| crystal | symmetry | case | observed | method | remark | result |
|---|---|---|---|---|---|---|
| DyAuAl | Pnma | (001) slab, terminated by Dy over Au | - | DFT (r2SCAN) | - | γ_surf 1.5 J/m^2 |
| triclinic Mg2B2O5 | - | (10-2) slab, terminated by O over O and Mg2B2O, from the bulk band edges | - | DFT (r2SCAN) | - | electron affinity 0.8 eV |
| Li2Mg2(SO4)3 | Pbcn | interstitial O | - | r²SCAN with HSE06 band edges | - | 0–0 transition energy for electron capture starting from charge state 0 3.95 eV; Franck–Condon relaxation energy on electron trapping by the 0 charge state 4.25 eV |
| chalcopyrite CuInTe2 | - | - | formation enthalpy = -107.1 kJ/mol | r²SCAN+rVV10 | - | enthalpy of formation -0.3 eV/atom |
| BaMn(PO4)F2 | P2_1/c | (010) slab, terminated by O over Ba | - | r²SCAN+U | - | mean tensile surface stress (τ11 + τ22)/2 0.1 N/m |
| SnIrS | P21/c | (001) surface, ending in S over Sn | - | DFT (r2SCAN) | - | workfunction 4.7 eV |
| Bi4Nb2O11 | P-1 | (001) surface, ending in half a plane of O over O | - | DFT (r2SCAN) | - | γ_surf 0.4 J/m^2 |
| GeAs2Te4 | R-3m | As vacancy, in the growth that favours it most | - | r²SCAN+rVV10 with HSE06 band edges | - | formation energy with the Fermi level at midgap -0.41 eV |
| A-La2O3 | - | vacancy–vacancy complex (Vac_O–Vac_La) | - | hybrid DFT (HSE06) | v_La–v_O(-5) may not be converged | defect magnetic moment μ in the q = -5 state 0 μB |
| wurtzite SiC | - | C self-interstitial | - | r²SCAN with HSE06 band edges | - | (1+/2+) thermodynamic transition level above the valence band edge 0.85 eV; (1+/2+) thermodynamic transition level below the conduction band edge 2.31 eV; (0/1+) thermodynamic transition level above the valence band edge 1.48 eV; (0/1+) thermodynamic transition level below the conduction band edge 1.68 eV; (1-/0) thermodynamic transition level above the valence band edge 2.79 eV; (1-/0) thermodynamic transition level below the conduction band edge 0.38 eV |
| ZnZrNb2O8 | P2 | Nd-for-Zn substitution | - | r²SCAN with HSE06 band edges | further charges may be stable | number of unpaired electrons outside 4f shells in charge state +1 0.00; number of unpaired electrons outside 4f shells in charge state 0 1 |
| Pr3InO | Pm-3m | (111) slab, terminated by Pr3In over O | - | DFT (r2SCAN) | - | workfunction 3.1 eV |